DFT results

Within HSE06, the ScCuBaS3(011) surface (#63) (terminated by Cu over 2 S, from the bulk band edges) is found to have an ionisation energy of 5.65 eV.

Within r2SCAN, the (102) surface of tetragonal WO3 (P4/ncc) (ending in O over O and W, from the bulk band edges) is found to have an ionisation energy of 9.15 eV.

Within HSE06, the ordered AgGa0.5Al0.5O2(10-10) surface (#164) (terminated by AgO2 over GaAl, from the bulk band edges) is found to have an ionisation energy of 6.43 eV.

the CuAu-ordered GaSb0.5As0.5(100) surface (#115) (terminated by GaAs over GaSb, from the bulk band edges) was studied in HSE06, where its ionisation energy equals 4.87 eV.

The (10-10) surface of CaCl2·6H2O (P321) (ending in H over ClH2, from the bulk band edges) was studied in r²SCAN+rVV10, where its ionisation energy equals 7.07 eV.

Within r2SCAN, the (010) surface of Sm(SeO3)Cl (Pnma) (ending in O over SmSeOCl, from the bulk band edges) (remark: 4f levels left out) is found to have an ionisation energy of 7.67 eV.

the Sr6YRhB6O18(3-2-12) surface (#148) (terminated by O over O, O and O, from the bulk band edges) was studied in r2SCAN, where its ionisation energy equals 5.32 eV.

the ordered CuIn0.5Al0.5Te2(101) surface (#82) (terminated by Cu over Te and Cu, from the bulk band edges) was studied in r²SCAN+rVV10, where its ionisation energy equals 4.88 eV.